| compound | space group | functional | formation energy [eV per atom] |
|---|---|---|---|
| KFe2Co2As4 | P2/m, No. 10 | r2SCAN meta-GGA | -0.18 |